DFT results

Compound	System	Functional	Remark	Arrhenius desorption activation energy of the intact molecule at 250 °C [eV]	log₁₀ of the Arrhenius prefactor for desorption of the intact molecule, in s⁻¹, at 250 °C	Decadic logarithm of the molecular desorption rate constant in s⁻¹ at 150 °C	Decadic logarithm of the molecular desorption rate constant in s⁻¹ at 250 °C	Decadic logarithm of the molecular desorption rate constant in s⁻¹ at 350 °C
amorphous HfO2 with 6.7 OH per nm²	ZrCl4 adsorbed on a full inhibitor layer of butanethiol (bound by BuSH + OH* → C4H9S* + H2O; 3.3 per nm²), 1.19 nm² cell	transition-state theory on r²SCAN+rVV10	not checked against measurements; one patch of a glass that a learned potential made; with estimated vibrations	1.56	19.1	0.5	4.0	6.5